Simulation summary

Formula & Symmetry & Case & Theory & Remark & Result \\
\hline
monoclinic PtTe$_4$ & P2/m & (001) surface plane & r2SCAN+rVV10 & - & surface energy 0.34 J/m2 \\
orthorhombic Ta$_3$Se$_7$ & Pmmn & - & r2SCAN+rVV10 & - & area-weighted mean surface energy from the Wulff construction 0.42 J/m2; percentage of total facet area from the dominant form in the equilibrium morphology 38 %; equilibrium crystal shape (ECS) flatness 1.76; elongation of the equilibrium crystal habit 1.42; sphericity of the equilibrium crystal shape 0.83; formation energy of a 5 nm nanoparticle -0.740 eV per atom \\
NiBe3 & Pm-3m & (111) surface & RPBE & on (111), nearest to Be and Ni & dissociative adsorption barrier of gas-phase H$_2$S (RPBE) 0.27 eV; RPBE transition-state energy for H$_2$S dissociation 0.27 eV \\
monoclinic KC$_2$HO$_2$N$_{10}$·H$_2$O & P2$_1$/c & - & hybrid DFT (HSE06) & - & calculated direct band gap 4.39 eV \\
CsNi3Ge3 & P-3m1 & scheme: MBD-FI, parts: layers & HSE06+TS (on r2SCAN+rVV10's structures) & unreliable with an alkali metal & HSE06+TS exfoliation energy 37.7 meV/Å^2 \\
triclinic Ag$_{16}$PbMg$_7$Ge$_8$Se$_{32}$ & P1 & (10-1) surface plane & DFT (r2SCAN) & may be polar & surface energy 0.40 J/m2 \\
OsIr2 & Cmcm & - & DFT (r2SCAN) & - & shear modulus of elasticity 165 GPa; Young's modulus E 435 GPa \\
Ba2CdN2 & I4/mmm & - & hybrid DFT (HSE06) & - & calculated band-gap energy 1.13 eV \\
hexagonal CsSc$_3$O$_5$ & P-6m2 & - & r2SCAN+rVV10 & - & theoretical density 4.61 g/cm³; energy above the convex hull of competing phases 133 meV per atom; cohesion energy 6.45 eV per atom \\
rhombohedral RbCrTe$_2$ & R-3m & - & r2SCAN+rVV10 & - & K$_0$ 38 GPa \\
Ni2PtGa3 & P212121 & (023) surface, no spin & DFT (r2SCAN) & - & surface energy 1.48 J/m2 \\
NaRe8Te8Se8Cl31 & P1 & - & HSE06+D3 & - & mean atomic volume 26.2 Å³/atom \\
orthorhombic Mg$_{11}$Zn$_4$TiS$_{16}$ & Fmm2 & (011) surface plane & DFT (r2SCAN) & - & surface energy 0.48 J/m2 \\
orthorhombic LaYSe$_3$ & Fddd & - & r2SCAN+rVV10 & - & theoretical density 4.95 g/cm³; energy above the convex hull of competing phases 100 meV per atom; cohesion energy 5.52 eV per atom \\
LiP3H2 & Cc & - & hybrid DFT (HSE06) & - & calculated direct band gap 3.04 eV \\
monoclinic SrCdB$_8$O$_{14}$ & Pm & - & hybrid DFT (HSE06) & - & calculated band-gap energy 5.24 eV \\
tetragonal Li$_2$CuAsS$_4$ & I-4 & (101) surface plane & DFT (r2SCAN) & - & surface energy 0.39 J/m2 \\
tetragonal Zr$_3$P & P4$_2$/n & (310) surface plane & DFT (r2SCAN) & - & E$_{vac}$ − E$_F$ 3.25 eV \\
CaMg7O8 & Fm-3m & ion: H, by: interstitial, directions: 3 & a learned potential (on structures that it relaxed and DFT didn't) & - & MLIP hydrogen interstitial migration energy for three-dimensional diffusion 0.56 eV \\
hexagonal HfPd$_2$ & P6$_2$22 & - & r2SCAN+rVV10 & - & theoretical density 13.10 g/cm³; energy above the convex hull of competing phases 54 meV per atom; cohesion energy 5.97 eV per atom; density of states at the Fermi level 0.61 per eV per atom \\
HgGa2O4 & Pnma & - & DFT (r2SCAN) & - & net spin moment 0.00 μ_B/atom \\
monoclinic Li$_2$Fe$_2$O$_3$ & C2 & - & r2SCAN+U+rVV10 & - & shear modulus of elasticity 63 GPa; Young's modulus E 164 GPa \\
tetragonal SrCa$_2$AlO$_4$F & I4/mcm & (101) surface plane & DFT (r2SCAN) & - & surface energy 1.11 J/m2 \\
tetragonal KLiTh$_2$O$_5$ & I4/mcm & - & DFT (r2SCAN) & - & theoretical density 7.44 g/cm³; cohesion energy 6.39 eV per atom \\